Computed values

Crystal, System, Method, Remark, E_seg relative to an interstitial site in bulk Cu (negative if bound) [eV]
N at the Σ13 (431)[-111] symmetric tilt grain boundary in fcc Cu, "most stable interstitial site, one solute atom per 0.98 nm²", DFT (r2SCAN), this method missed its lab check, -0.76